First-principles data

(101)-oriented α-cristobalite SiO2 with a single-silanol surface concentration of 4.9 × 10¹⁴ cm⁻², surface O atom (bonded to H and Si, and to Ge of the adsorbate; donating an H bond to O; level with the adsorbate-free surface's top heavy atom) beside intact adsorbed GeF4, areal coverage of 0.61 per square nanometer / HSE06 ΔSCF on r²SCAN+rVV10 geometries (remark: its lab check passed, but had no case like this; at best metastable, as a reacted form is lower) / O 1s core-level binding energy (CLBE, from the surface's pre-adsorption vacuum level, aligned to one measured peak) 539.59 eV / O 1s core-level shift with respect to the substrate line 1.64 eV
bare α-Al2O3(0001), surface O atom (bonded to 2 Al, and to Mo of the adsorbate; 0.4 Å above the adsorbate-free surface's top heavy atom) beside reacted MoF6 (split into F4Mo (on Al and O) and 2 × F (on Al)), coverage 0.73 per nm² / HSE06 ΔSCF on r²SCAN+rVV10 geometries (remark: its lab check passed, but had no case like this; other products may be lower; less sure, as electrons probably drifted into a level that the hole pulls down) / O 1s core-level binding energy (CLBE, from the surface's pre-adsorption vacuum level, aligned to one measured peak) 537.14 eV / O 1s core-level shift with respect to the substrate line 1.90 eV